Formula	Symmetry	System	measured	Method	Remark	Result
WGeSi	P4/mmm, No. 123	(1 1 0) slab, 6.9 Å slab	-	PET-OMat-S (machine-learned potential)	-	surface energy σ 1.74 J m⁻²
Hf2Zr2NbN5	R3m, No. 160	neutral missing nitrogen atom (next to 3 Nb and 3 Zr), vs. pure elements, 40 atoms/cell	-	DFT (PBE)	-	defect formation energy 2.17 eV
ScAlB2N4	Pm	-	-	AM05	-	formation enthalpy -1.22 eV/atom
TiMoN	Imma, No. 74	(1 1 0) slab, 7.4 Å slab	-	DFT (PBEsol)	-	D(E) averaged from about 0.2 eV below to about 0.2 eV above EF 0.676 states/eV per atom
ZrTiSi2	Pmn21	(100) surface, 7.4 Å film	-	DFT (PBE)	doubtful: it includes the strain energy of another functional's geometry	surface energy σ 1.91 J m⁻²
CdGaAlTe4	C2	-	-	DFT (PBEsol)	-	unit-cell parameter a 8.631 angstrom; length of lattice vector b 11.83 angstrom; lattice parameter c 6.106 angstrom; theoretical density 5.417 g/cm3; mean NN distance 2.658 angstrom; Cd–neighbour distance averaged over the 4 closest atoms 2.802 angstrom
La2SnS5	Pbam, No. 55	-	-	DFT (PBE)	-	formation enthalpy -1.53 eV/atom
Pd (palladium)	Fm-3m, No. 225	(1 1 1) slab, 4.5 Å slab	Pd (fcc, Fm-3m): mean surface energy = 2.1 J/m²	PET-OMAD-S (machine-learned potential)	-	surface energy σ 1.58 J m⁻²
FeCo2Ni	P3m1, No. 156	-	-	DFT (r2SCAN)	-	D(E) averaged from about 0.4 eV below to about 0.4 eV above EF 0.707 states/eV per atom; spin polarisation near the Fermi level -60.13 %; largest on-site spin moment 2.809 μB
PdSe2 (palladium diselenide)	Pa-3, No. 205	(0 1 0) slab, 12.5 Å slab	-	PW91	doubtful: it includes the strain energy of another functional's geometry	surface energy σ 0.22 J m⁻²
YInN2	R-3m, No. 166	neutral missing yttrium atom, vs. pure elements, 28 atoms/cell	-	MACE-MPA-0 (machine-learned potential)	-	defect formation energy 5.12 eV
ScAlO3 (scandium aluminate)	R-3, No. 148	-	ScAlO3 (orthorhombic perovskite, Pnma): bulk modulus = 218 GPa (298 K)	DFT-LDA	-	incompressibility 223 GPa
Rb2NaCoF6	Fm-3m	(110) surface, 6.1 Å film	-	DFT (PBE)	-	largest on-site spin moment 3.093 μB
W2MoS4Se2	Cm	-	-	PBE+D3(BJ)	doubtful	electron band mass 0.57 m0
SnGeO4	Cmmm, No. 65	(0 1 0) slab, 9.8 Å slab	-	DFT (PBEsol)	-	surface energy σ 1.21 J m⁻²
Sn3Si5	R3m, No. 160	neutral missing silicon atom (site 2 of 5), Si-rich limit, 32-atom supercell	-	DFT (PBE)	-	defect formation energy 1.57 eV